Calculated properties

Within PET-MAD-S 1.6 (machine-learned potential), VTi₂CN₂ [#156] (remark: without LO-TO splitting) is found to have a top zone-centre optical mode of 638 cm⁻¹.